First-principles data

With DD-PBE0 on HSE06 geometries, we obtain for potassium on the gallium site in hexagonal GaN (charge -1, spin 1/2, about Cs symmetry, nucleus: Ga with 4 N at 1.93 to 1.96 Å, 1.96 Å from the atom with the most spin) a ⁶⁹Ga quadrupolar coupling constant C_Q of 20.5 MHz and a Voronoi atomic spin population ρ of -0.003 electrons.